First-principles data

Pt on Si's site near the interface of pseudomorphic Si0.75Ge0.25 on Si(001), 2.1 Å into the Si0.75Ge0.25 from interface 1, at a site bonded to 4 Si
functional: HSE06 hybrid DFT
remark: one site in one model
trap energy E_T − E_V for the 0/-1 transition, with respect to the Si₀.₇₅Ge₀.₂₅ valence band: 0.65 eV
E_C − E_t (0/-1, Si₀.₇₅Ge₀.₂₅): 0.26 eV
(0/-1) charge transition level above the Si VBM: 0.92 eV
E_c − E(0/-1), Si: 0.21 eV

Si vacancy near the interface of nitrided SiO2 on Si0.75Ge0.25(110) strained to Si, in the Si₀.₇₅Ge₀.₂₅, 8.5 Å away from interface 1, site bonded to 3 germanium and 1 silicon atoms
functional: HSE06 hybrid DFT
remark: one site in one model; this method missed its lab check
trap energy E_T − E_V for the 0/-1 transition, with respect to the Si₀.₇₅Ge₀.₂₅ valence band: 0.53 eV
E_C − E_t (0/-1, Si₀.₇₅Ge₀.₂₅): 0.37 eV
Fermi level above the amorphous SiO₂ VBM at which charge states 0 and -1 have equal formation energy: 4.29 eV
separation between the amorphous SiO₂ conduction-band edge and the 0/-1 trap level, E_C − E_t: 3.18 eV
trap energy E_T − E_V for the -1/-2 transition, with respect to the Si₀.₇₅Ge₀.₂₅ valence band: 0.80 eV
E_C − E_t (-1/-2, Si₀.₇₅Ge₀.₂₅): 0.09 eV

interstitial H near the interface of HfO2/SiO2 on Si0.75Ge0.25(001) strained to Si, 1.4 Å into the amorphous SiO2 from interface 1, the upper (001) face of Si0.75Ge0.25 against SiO2, bonded to 2 Si at charge +1, bonded to 1 Si at charge -1
functional: HSE06 hybrid DFT
remark: one site in one model; its rebonding leaves an atom further out short of a bond; its depth differs with its charge; this method missed its lab check
trap energy E_T − E_V for the +1/0 transition, with respect to the Si₀.₇₅Ge₀.₂₅ valence band: 0.32 eV
E_C − E_t (+1/0, Si₀.₇₅Ge₀.₂₅): 0.60 eV
Fermi level above the amorphous SiO₂ VBM at which charge states +1 and 0 have equal formation energy: 4.43 eV
separation between the amorphous SiO₂ conduction-band edge and the +1/0 trap level, E_C − E_t: 3.04 eV
Fermi level above the amorphous HfO₂ VBM at which charge states +1 and 0 have equal formation energy: 3.77 eV
separation between the amorphous HfO₂ conduction-band edge and the +1/0 trap level, E_C − E_t: 1.79 eV